Simulation summary

AgHg2GaSe2S2 [Fmm2] was studied in LDA (remark: doubtful: it includes the strain energy of another functional's geometry), where its energy of mixing from AgHg2GaSe4 and AgHg2GaS4 in the I-42m structure equals 5.241 meV/atom.